Simulation summary

quartz (SiO<sub>2</sub>) (space group P3<sub>2</sub>21, #154), Si-site Mg complexed with a vacancy on the O sublattice, charge -2, atom: O with 1 Si at 1.55 Å and 1 Mg at 1.90 Å, 1.9 Å from the defect by DFT (r2SCAN) (remark: the vacancy's electrons may be shared out unevenly) -> net Bader charge on O in the ground state -1.59 e, O Bader charge variation ΔQ with respect to the perfect lattice 0.03 e
pristine α-Al<sub>2</sub>O<sub>3</sub>(0001), surface O atom (bonded to 5 Al; 2.2 Å below the adsorbate-free surface's top heavy atom) beside the adsorbed product of the step Hf(NEtMe)4 → Hf(NEtMe)3* + NEtMe*, coverage 0.73 × 10¹⁴ cm⁻² by r2SCAN on r2SCAN+rVV10 geometries (remark: the product may have lower forms) -> O Bader charge (ground state) -1.70 e, atoms-in-molecules (AIM) charge on O with the core vacancy present and its charge counted -0.99 e